DFT results

crystal	system	functional	remark	result
(101)-oriented α-cristobalite SiO2 with 4.9 single surface silanol groups per square nanometer	etch step (*O)2SiF2 + SF4(g) → (*O)SiF3 + *OSF3 (SF4 breaking the Si-O back bond; once the site has reacted with 1 HF), 1.63 nm² supercell	transition-state theory on rev-vdW-DF2//r²SCAN+rVV10	r2SCAN+rVV10 missed its lab check on barriers	log10 of the rate of crossing the barrier in s⁻¹ (from the gas at 1 Torr, per free site, 25 °C) -13.7; log10 of the rate of crossing the barrier in s⁻¹ (from the gas at 1 Torr, per free site, 250 °C) -8.0; log10 of the rate of crossing the barrier in s⁻¹ (from the gas at 1 Torr, per free site, 600 °C) -4.7; log10 of the rate constant of crossing the barrier in s⁻¹ (from the adsorbed state, 25 °C) -9.5; log10 of the rate constant of crossing the barrier in s⁻¹ (from the adsorbed state, 250 °C) -0.7; log10 of the rate constant of crossing the barrier in s⁻¹ (from the adsorbed state, 600 °C) 3.9
Cl-terminated Si(100)-(2×1) (one Cl per dimer atom)	etch step (*Si)2(*SiCl)SiCl + Br2(g) → (*Si)2SiBrCl + *SiBrCl (Br2 breaking the Si-Si dimer bond), 1.18 nm² supercell	transition-state theory on HSE06-D3(BJ)//r²SCAN+rVV10 with a ωB97M-V cluster correction	r2SCAN+rVV10 missed its lab check on barriers; a lower path may exist	log10 of the rate of crossing the barrier in s⁻¹ (from the gas at 1 Torr, per free site, 25 °C) -10.4; log10 of the rate of crossing the barrier in s⁻¹ (from the gas at 1 Torr, per free site, 250 °C) -5.1; log10 of the rate of crossing the barrier in s⁻¹ (from the gas at 1 Torr, per free site, 600 °C) -2.1; log10 of the rate constant of crossing the barrier in s⁻¹ (from the adsorbed state, 25 °C) -3.4; log10 of the rate constant of crossing the barrier in s⁻¹ (from the adsorbed state, 250 °C) 3.2
Si0.5Ge0.5(100)-(2×1) with its dimer atoms each bearing one F	etch step F2(g) → F (on a further Si) + F (on its neighbour Ge and a further Si), with the surface's Ge-Si parted (the first reaction of F2 near the Ge-Ge back bond of (*Ge)2GeF2; once the site has reacted with 1 F2), surface unit cell of 1.22 nm²	transition-state theory on HSE06-D3(BJ)//r²SCAN+rVV10	r2SCAN+rVV10 missed its lab check on barriers; another bond may react more easily; one random arrangement of the alloy; the saddle may be that of another motion	log10 of the rate of crossing the barrier in s⁻¹ (from the gas at 1 Torr, per free site, 25 °C) 2.7; log10 of the rate of crossing the barrier in s⁻¹ (from the gas at 1 Torr, per free site, 250 °C) 3.0; log10 of the rate of crossing the barrier in s⁻¹ (from the gas at 1 Torr, per free site, 600 °C) 3.3